Calculated properties

Formula	System	Method	Calculated band gap (at the transition state) [eV]
scandium-doped Hf<sub>0.5</sub>Zr<sub>0.5</sub>O<sub>2</sub> in the polar Pca2_1 phase, Sc on 6.25% of cation sites with compensating V_O on 1.56% of O sites	(001) film at -1% biaxial strain, one quasi-random Hf15Zr15Sc2O63 cell, uniform polarization reversal with oxygen crossing the cation planes, through Pbcm	HSE06 on r2SCAN+rVV10 geometries	4.90